{"formula": "Cs2Ga2Br3Cl3", "sg": "#1", "xc": "GGA-PBEsol", "remark": "doubtful: the cell and its end members may not have kept one structure", "mixing energy relative to CsGaCl3 and CsGaBr3 in the P-1 structure [meV per atom]": 0.626}